Relaxed structures from a DFT study of a Si dangling bond (backed by two Si and one Ge) near the interface of HfO2/SiO2 on Si0.75Ge0.25(001) strained to Si

They can include metastable forms and reference structures, such as a clean host or a free molecule. Learned potentials proposed many of the starting structures, and made any amorphous part.

A reaction's end (Ge22H4Hf33O130Si100, charge -1, net moment 1 μB), relaxed in HSE06:
289
Lattice="10.8885 0 0 0 10.8885 0 1.0626 -0.3853 38.1647" pbc="T T T"
O 2.839 2.756 0.088
O 8.312 8.127 0.139
Si 9.473 9.263 0.233
Si 4.041 3.852 0.254
Si 1.996 7.064 0.321
Si 4.065 9.386 0.311
Si 1.596 1.739 0.356
Si 7.202 6.981 0.431
Si 7.491 1.796 0.529
Si 9.125 3.556 0.528
Si 0.241 8.134 1.527
Ge 2.823 0.051 1.573
Si 5.666 2.77 1.639
Si 8.508 0.043 1.66
Si 3.063 5.504 1.656
Ge 5.582 8.176 1.658
Ge 0.062 2.746 1.788
Ge 8.294 5.385 1.763
Si 4.29 1.37 2.966
Ge 1.551 4.21 3.019
Si 9.807 6.783 2.984
Si 1.512 9.516 2.997
Ge 7.015 9.61 2.999
Si 4.329 6.797 3.134
Si 9.762 1.281 3.198
Si 6.903 4.087 3.162
Si 5.605 0.04 4.393
Ge 2.925 2.73 4.375
Si 8.341 2.707 4.434
Ge 8.4 8.149 4.366
Si 2.908 8.195 4.382
Si 0.193 5.504 4.452
Si 5.641 5.47 4.532
Si 0.255 10.835 4.486
Si 1.58 1.36 5.819
Si 6.97 1.366 5.763
Si 4.252 4.101 5.799
Si 9.726 4.091 5.79
Si 7.034 6.822 5.841
Si 1.56 6.852 5.765
Si 4.278 9.546 5.782
Si 9.739 9.513 5.788
Ge 8.351 0 7.134
Ge 5.604 2.713 7.148
Si 2.962 0.042 7.167
Si 0.2 2.728 7.156
Ge 2.898 5.479 7.162
Si 8.406 5.469 7.17
Ge 11.064 8.142 7.176
Si 5.649 8.19 7.163
Si 9.733 1.365 8.52
Si 1.531 4.101 8.543
Ge 6.993 4.12 8.54
Si 4.314 6.814 8.54
Ge 1.566 9.567 8.544
Si 4.287 1.365 8.589
Si 9.719 6.79 8.6
Si 7 9.532 8.556
Si 5.685 0.022 9.918
Si 11.026 0.002 9.896
Ge 8.354 2.691 9.936
Si 2.942 2.793 9.883
Si 11.089 5.442 9.935
Si 5.622 5.469 9.93
Ge 2.963 8.167 9.945
Si 8.357 8.182 9.924
Si 1.545 1.394 11.11
Si 4.303 4.112 11.34
Si 9.698 4.111 11.268
Si 1.555 6.798 11.314
Si 6.978 6.829 11.264
Si 9.689 9.543 11.334
Si 4.375 9.555 11.275
Si 6.994 1.332 11.383
Ge 2.954 0.105 12.477
Ge 11.049 2.651 12.522
Si 5.651 2.726 12.731
Si 2.977 5.533 12.68
Ge 8.328 5.475 12.66
Ge 5.679 8.182 12.728
Si 11.086 8.177 12.653
Si 8.334 -0.03 12.774
Si 1.639 9.591 13.845
Ge 1.559 4.069 13.858
Si 4.28 1.327 14.047
Si 9.761 1.312 14.044
Si 6.978 4.101 14.122
Si 9.734 6.846 14.05
Si 4.235 6.905 14.169
Ge 7.033 9.515 14.324
Si 2.633 2.494 15.2
Si 10.901 5.203 15.193
Si 0.544 0.173 15.264
Si 8.698 2.969 15.283
Si 3.256 8.769 15.314
Si 5.846 5.751 15.419
Si 5.048 10.41 15.358
Si 8.248 7.825 15.602
O 1.563 1.37 15.716
O 9.8 4.098 15.772
O 7.061 6.743 15.877
H 0.763 5.806 16.316
O 8.151 2.213 16.635
O 3.054 3.283 16.562
O 11.19 10.249 16.681
H 5.285 -0.054 16.769
O 5.145 5.373 16.85
O 2.48 8.657 16.799
O 8.894 8.062 17.111
Si 1.278 9.366 17.641
Si 7.865 2.708 18.139
Si 2.588 3.377 18.097
O 6.467 3.521 18.101
O 1.07 3.981 18.231
O 10.041 5.915 18.175
Si 5.314 4.638 18.26
Si 9.794 7.505 18.34
O 11.223 8.257 18.354
O 9.226 3.469 18.632
O 2.664 1.911 18.749
O 3.822 4.215 18.769
Si 10.502 4.486 18.792
O 1.955 10.264 18.815
O 7.502 1.476 19.1
O 5.931 5.569 19.444
Si 2.049 0.75 19.66
O 9.03 7.754 19.787
O 11.433 1.25 20.043
O 6.659 10.073 20.134
Si 7.529 0.544 20.4
O 10.71 4.703 20.373
O 9.113 0.237 20.641
O 2.907 0.573 21.017
Si 6.367 5.182 20.953
Si 10.385 1.019 21.218
O 7.808 4.532 21.251
Si 9.193 7.979 21.381
Hf 5.991 8.786 21.445
O 5.264 4.16 21.595
O 6.359 6.65 21.664
O 7.048 1.217 21.782
O 3.236 5.762 21.835
O 10.342 8.939 21.802
Hf 9.704 4.455 21.976
O 10.027 2.402 22.063
O 4.148 8.229 22.054
O 9.31 6.565 22.228
O 7.84 8.543 22.194
O 2.838 3.15 22.331
O 1.552 7.708 22.319
Si 3.874 4.37 22.354
O 11.053 0.277 22.498
Si 3.01 7.19 22.539
O 5.419 10.246 22.733
Hf 3.118 1.036 22.92
O 11.265 4.799 23.312
Hf 0.695 9.237 23.3
O 2.594 9.961 23.447
Hf 7.566 6.623 23.48
Hf 6.569 0.846 23.671
O 4.875 1.924 23.727
O 1.579 1.821 23.886
O 3.831 4.598 24.01
O 6.459 5.001 23.99
Hf 10.43 1.543 24.11
O 8.843 4.861 24.11
O 8.398 1.978 24.162
O 3.341 7.208 24.211
O 5.873 7.598 24.213
Hf 1.834 3.829 24.338
Hf 4.442 9.191 24.286
O 11.453 7.827 24.828
Hf 10.414 6.03 24.888
O 8.715 7.432 24.941
O 10.635 10.612 24.898
O 6.215 10.153 25.05
O 3.707 0.324 25.239
Hf 7.489 3.602 25.178
Hf 5.033 5.912 25.155
O 10.997 3.059 25.423
O 1.365 5.482 25.616
O 6.562 1.675 25.679
Hf 4.526 2.179 25.863
O 2.706 3.004 26.054
O 5.575 4.001 26.097
Hf 2.149 7.312 26.175
O 3.702 8.768 26.188
O 6.689 6.264 26.495
O 3.745 6.019 26.672
O 8.605 9.761 26.681
O 9.779 5.994 26.766
Hf 6.822 -0.247 26.911
Hf 8.295 7.573 26.942
O 1.455 0.767 27.023
O 1.277 9.116 27.039
Hf 10.524 10.423 26.954
O 7.978 3.748 27.073
Hf 3.017 10.463 27.078
O 9.926 1.45 27.21
Hf 0.933 2.704 27.325
O 4.688 0.897 27.511
O 6.497 8.825 27.724
Hf 6.505 4.913 28.062
O 1.938 6.897 28.231
O 9.969 7.928 28.183
O 7.255 1.138 28.339
O 10.38 3.91 28.361
Hf 8.868 2.493 28.545
O 2.236 3.78 28.483
O 4.903 3.682 28.639
Hf 3.375 5.463 28.66
O 8.02 6.169 28.707
Hf 9.952 5.853 28.911
O 5.212 6.396 29.008
O 2.769 9.712 29.043
O 10.617 10.322 29.032
Hf 0.826 8.503 29.144
Hf 5.591 1.877 29.367
O 0.916 1.863 29.521
O 7.295 3.46 29.573
Hf 5.762 8.334 29.556
O 5.403 10.487 29.816
O 3.724 1.506 30.056
O 11.061 6.927 30.271
O 9.263 1.863 30.429
Hf 2.35 2.966 30.368
O 2.888 5.098 30.539
O 7.373 8.212 30.537
Hf 10.888 0.478 30.748
Hf 3.608 10.366 30.692
O 9.541 4.64 30.916
O 0.89 9.349 31.049
O 4.411 8.482 31.06
O 5.848 2.492 31.407
Hf 7.925 3.234 31.568
O 1.941 0.837 31.761
O 1.059 3.677 31.827
Si 10.579 4.485 32.134
Si 7.712 8.399 32.104
O 3.506 3.379 32.224
O 7.069 4.916 32.248
Hf 11.159 7.858 32.319
O 9.876 0.092 32.44
O 2.396 7.205 32.423
O 9.17 7.833 32.352
O 7.469 9.942 32.486
Hf 2.514 5.178 32.629
Si 4.825 2.591 32.68
O 7.809 1.693 32.787
O 11.24 5.802 32.776
O 6.507 7.581 32.917
O 3.206 9.831 32.861
O 4.246 1.106 33.025
Si 8.409 0.239 33.096
O 4.731 5.946 33.105
Hf 4.052 7.944 33.135
Si 2.736 0.466 33.155
O 9.766 3.576 33.237
Si 6.379 5.932 33.26
O 5.423 3.297 34.017
O 11.173 8.709 34.102
O 1.914 0.775 34.466
O 2.446 5.196 34.582
O 8.26 0.058 34.714
O 7.185 5.835 34.669
Si 9.979 3.419 34.905
O 3.416 7.6 34.979
O 11.506 2.87 35.233
O 8.787 2.484 35.417
O 9.623 4.895 35.434
O 9.257 7.448 35.405
O 3.481 2.516 35.483
Si 10.749 8.126 35.542
Si 1.951 1.94 35.609
Si 5.106 2.774 35.552
Si 8.482 6.047 35.641
Si 2.441 6.44 35.615
Si 7.802 1.225 35.735
O 6.191 1.548 35.66
O 11.82 6.964 35.866
O 5.438 3.76 36.802
O 10.812 9.186 36.792
O 1.865 1.242 37.058
O 2.837 5.872 37.08
O 7.864 5.977 37.132
O 8.114 0.772 37.236
H 5.778 9.57 37.265
H 10.662 3.592 37.36
O 4.011 7.91 37.988

A reaction's end (Ge22H4Hf33O130Si100, charge -1, net moment 1 μB), relaxed in HSE06:
289
Lattice="10.8885 0 0 0 10.8885 0 1.0626 -0.3853 38.1647" pbc="T T T"
O 2.852 2.757 0.089
O 8.323 8.133 0.139
Si 4.052 3.857 0.239
Si 9.484 9.268 0.215
Si 1.607 1.742 0.349
Si 2.007 7.068 0.306
Si 4.075 9.392 0.297
Si 7.212 6.986 0.42
Si 7.504 1.802 0.512
Si 9.14 3.565 0.511
Si 0.254 8.143 1.513
Si 8.524 0.05 1.645
Ge 2.838 0.057 1.566
Si 5.681 2.779 1.626
Si 3.077 5.509 1.643
Ge 5.595 8.186 1.648
Ge 0.074 2.756 1.778
Ge 8.31 5.392 1.752
Si 4.306 1.382 2.955
Ge 1.566 4.218 3.006
Si 9.821 6.795 2.973
Si 1.524 9.522 2.988
Ge 7.032 9.62 2.983
Si 6.919 4.094 3.15
Si 4.34 6.803 3.121
Si 9.774 1.291 3.185
Si 5.63 0.054 4.382
Ge 2.941 2.744 4.368
Si 8.354 2.715 4.433
Si 0.213 5.514 4.444
Si 2.919 8.199 4.378
Ge 8.415 8.165 4.359
Si 0.266 -0.042 4.483
Si 5.657 5.477 4.527
Si 1.599 1.372 5.811
Si 6.989 1.377 5.77
Si 4.266 4.112 5.798
Si 9.743 4.101 5.778
Si 7.049 6.838 5.831
Si 1.575 6.858 5.77
Si 9.75 9.526 5.788
Si 4.3 9.556 5.76
Si 2.988 0.047 7.158
Ge 8.371 0.012 7.155
Si 0.218 2.741 7.157
Ge 5.623 2.729 7.161
Ge 2.917 5.488 7.178
Si 8.421 5.478 7.168
Si 5.666 8.212 7.163
Ge 11.078 8.156 7.186
Si 9.76 1.384 8.537
Si 4.331 6.844 8.546
Ge 1.597 9.579 8.539
Si 4.304 1.367 8.592
Si 1.549 4.1 8.555
Ge 7.012 4.141 8.551
Si 9.72 6.804 8.605
Si 7.011 9.544 8.571
Si 11.084 0.021 9.908
Si 2.956 2.783 9.9
Si 5.653 5.514 9.944
Si 11.1 5.453 9.943
Si 8.356 8.189 9.95
Si 5.699 0.034 9.95
Ge 8.364 2.705 9.951
Ge 2.98 8.193 9.966
Si 1.602 1.379 11.176
Si 4.331 4.127 11.306
Si 9.708 4.126 11.279
Si 1.563 6.813 11.316
Si 6.968 6.876 11.335
Si 4.383 9.571 11.318
Si 9.723 9.561 11.308
Si 7.014 1.351 11.408
Ge 11.063 2.661 12.53
Ge 3.032 0.119 12.6
Si 5.647 2.756 12.733
Si 2.98 5.509 12.652
Ge 8.337 5.489 12.69
Si 11.086 8.189 12.653
Si 8.371 -0.042 12.765
Ge 5.676 8.257 12.838
Ge 1.583 4.06 13.864
Si 1.631 9.578 13.871
Si 9.771 1.323 14.041
Si 6.989 4.097 14.138
Si 9.735 6.876 14.071
Si 4.437 1.333 14.15
Si 4.194 6.859 14.164
Ge 7.03 9.677 14.396
Si 2.695 2.483 15.194
Si 10.929 5.226 15.19
Si 0.55 0.188 15.273
Si 8.724 2.979 15.296
Si 5.84 5.754 15.411
Si 3.05 8.551 15.4
Si 8.214 7.894 15.59
O 1.606 1.36 15.692
H 4.192 9.502 15.707
Si 5.736 0.267 15.797
O 9.825 4.123 15.756
O 7.026 6.796 15.811
H 0.787 5.817 16.32
O 3.032 3.316 16.557
O 8.263 2.241 16.681
O 11.157 10.284 16.694
O 2.206 8.421 16.836
O 5.159 5.394 16.856
O 8.826 8.059 17.129
Si 1.17 9.35 17.678
Si 2.59 3.39 18.096
O 6.507 3.55 18.084
Si 7.901 2.736 18.162
O 10.052 5.957 18.195
O 1.083 4.019 18.261
Si 5.331 4.639 18.255
Si 9.698 7.526 18.381
O 11.057 8.383 18.496
O 2.643 1.917 18.734
O 9.243 3.514 18.688
O 3.845 4.199 18.768
Si 10.519 4.532 18.818
O 1.975 10.252 18.768
O 7.522 1.514 19.13
O 5.93 5.571 19.449
Si 2.046 0.734 19.626
O 8.904 7.714 19.824
O 11.421 1.209 20.016
O 6.651 10.082 20.138
Si 7.522 0.552 20.402
O 10.726 4.758 20.401
O 9.099 0.221 20.654
O 2.897 0.561 20.991
Si 6.359 5.178 20.955
Si 10.382 1.002 21.202
O 7.798 4.527 21.257
Si 9.148 7.967 21.403
Hf 5.981 8.782 21.43
O 5.255 4.153 21.595
O 6.348 6.643 21.675
O 7.035 1.219 21.787
O 3.223 5.752 21.831
O 10.314 8.92 21.795
O 10.032 2.393 22.044
Hf 9.691 4.448 21.972
O 4.143 8.217 22.065
O 7.807 8.543 22.23
O 2.825 3.139 22.316
Si 3.861 4.358 22.344
O 9.287 6.559 22.258
O 1.543 7.704 22.301
O 11.054 0.264 22.483
Si 2.998 7.179 22.534
O 5.401 10.237 22.726
Hf 3.103 1.022 22.891
O 11.248 4.787 23.315
Hf 0.68 9.223 23.282
O 2.581 9.953 23.437
Hf 7.54 6.61 23.493
Hf 6.555 0.832 23.665
O 4.855 1.906 23.721
O 1.572 1.809 23.875
O 3.815 4.58 24.003
O 6.44 4.98 23.995
Hf 10.422 1.532 24.092
O 8.826 4.846 24.12
O 8.39 1.966 24.158
O 3.317 7.191 24.207
O 5.849 7.577 24.233
Hf 1.82 3.816 24.331
Hf 4.427 9.176 24.278
O 11.439 7.817 24.817
Hf 10.396 6.022 24.881
O 8.697 7.423 24.949
O 10.62 10.604 24.889
O 6.202 10.135 25.045
O 3.696 0.303 25.243
Hf 7.477 3.586 25.176
Hf 5.012 5.891 25.157
O 10.986 3.038 25.416
O 1.346 5.468 25.613
O 6.548 1.659 25.673
Hf 4.508 2.162 25.851
O 2.691 2.992 26.051
O 5.558 3.983 26.104
Hf 2.13 7.299 26.166
O 3.684 8.751 26.183
O 6.674 6.247 26.497
O 3.724 6.004 26.672
O 8.592 9.751 26.68
O 9.767 5.983 26.765
Hf 6.809 -0.259 26.901
Hf 8.279 7.56 26.942
Hf 10.511 10.414 26.943
O 1.442 0.755 27.022
O 1.26 9.103 27.033
O 7.963 3.733 27.073
Hf 3.005 10.449 27.07
O 9.915 1.438 27.209
Hf 0.92 2.693 27.315
O 4.674 0.889 27.51
O 6.483 8.814 27.72
Hf 6.49 4.898 28.061
O 1.917 6.883 28.227
O 9.953 7.915 28.183
O 7.241 1.124 28.334
O 10.369 3.896 28.359
Hf 8.855 2.48 28.539
O 2.222 3.769 28.48
O 4.887 3.673 28.649
Hf 3.358 5.453 28.656
O 8.007 6.152 28.71
Hf 9.941 5.841 28.903
O 5.197 6.387 29.007
O 2.757 9.693 29.037
O 10.605 10.31 29.027
Hf 0.812 8.492 29.135
Hf 5.576 1.863 29.359
O 0.906 1.851 29.524
O 7.281 3.445 29.571
Hf 5.751 8.323 29.55
O 5.387 10.471 29.813
O 3.712 1.49 30.058
O 11.047 6.918 30.271
O 9.25 1.848 30.427
Hf 2.342 2.955 30.362
O 2.872 5.09 30.538
O 7.364 8.206 30.534
Hf 10.877 0.466 30.741
Hf 3.591 10.349 30.685
O 9.531 4.622 30.917
O 0.887 9.338 31.043
O 4.401 8.468 31.058
O 5.842 2.472 31.404
Hf 7.915 3.219 31.56
O 1.932 0.823 31.763
O 1.053 3.663 31.828
Si 10.572 4.47 32.131
Si 7.704 8.391 32.099
O 3.502 3.37 32.22
O 7.064 4.903 32.246
Hf 11.152 7.843 32.303
O 9.869 0.08 32.438
O 2.389 7.193 32.42
O 9.162 7.827 32.351
O 7.459 9.933 32.487
Hf 2.505 5.166 32.623
Si 4.819 2.578 32.674
O 7.805 1.686 32.793
O 11.232 5.789 32.773
O 6.501 7.571 32.914
O 3.202 9.82 32.862
O 4.238 1.099 33.035
Si 8.403 0.23 33.092
O 4.727 5.935 33.106
Hf 4.047 7.933 33.125
Si 2.731 0.454 33.153
O 9.766 3.564 33.241
Si 6.375 5.922 33.256
O 5.421 3.288 34.01
O 11.177 8.695 34.092
O 1.912 0.767 34.469
O 2.437 5.188 34.581
O 8.258 0.049 34.713
O 7.185 5.828 34.666
Si 9.98 3.412 34.902
O 3.413 7.595 34.976
O 11.506 2.863 35.238
O 8.79 2.478 35.425
O 9.623 4.888 35.436
O 9.259 7.443 35.403
O 3.482 2.512 35.487
Si 5.106 2.769 35.542
Si 10.752 8.119 35.531
Si 1.952 1.934 35.605
Si 8.483 6.042 35.632
Si 2.439 6.435 35.607
Si 7.802 1.219 35.729
O 6.192 1.544 35.664
O 11.821 6.961 35.877
O 5.441 3.762 36.789
O 10.814 9.189 36.777
O 1.87 1.239 37.059
O 2.846 5.87 37.073
O 7.867 5.98 37.127
O 8.115 0.766 37.232
H 10.684 3.607 37.349
H 5.787 9.581 37.254
O 4.023 7.915 37.979
